Simulation summary

Task: estimate the optB88-vdW//r²SCAN+rVV10 result for H2 adsorbed on amorphous SiO2 carrying chemisorbed O-Co(CO)2* (from CoCp(CO)2 + O-H*, CpH eliminated), 4.1 OH per nm² (1.45 nm² supercell) (remark: not checked against measurements; one patch of a glass that a learned potential made; the precursor's own reaction is doubtful; the slab has a lower form).
Answer: non-dissociative adsorption energy (negative if bound) -0.05 eV

Q: What does transition-state theory on rev-vdW-DF2//r²SCAN+rVV10 give for the reaction [C5H4N]* + Ru(tmm)(CO)3 → [C5H4N]Ru(tmm)(CO)2* + CO (Ru(tmm)(CO)3 = tricarbonyl(trimethylenemethane)ruthenium) at a full inhibitor layer of pyridine (bound by pyridine → C5H4N* + ½ H2; 4.7 per nm²), less one molecule per cell, on clean Cu(111) (1.48 nm² surface unit cell, gas-phase pressure of 10 Pa) (remark: not checked against measurements; from a constrained structure, not a true saddle; the final products' energy is unknown; with estimated vibrations)?
A: The base-10 logarithm of the per-site net rate in s⁻¹ at 150 °C, assuming no competing reactions is -34.2, the base-10 logarithm of the per-site net rate in s⁻¹ at 250 °C, assuming no competing reactions is -27.9 and the base-10 logarithm of the per-site net rate in s⁻¹ at 350 °C, assuming no competing reactions is -23.6.